PBEsol on HSE06 geometries predicts that v_B-O_N in hexagonal boron nitride (at the measured lattice, charge -1, spin 1/2, about C2v symmetry, nucleus: B with 3 N at 1.44 to 1.46 Å, 3.8 Å from the atom with the most spin, mean of 2 alike) has an isotropic ¹¹B hyperfine coupling a of 5.85 MHz, an axial ¹¹B hyperfine coupling b (A∥ = a + 2b) of 0.76 MHz, a quadrupole coupling eQVzz/h of ¹¹B of 3.41 MHz and a net spin on the atom (in its Voronoi cell) of 0.004 electrons.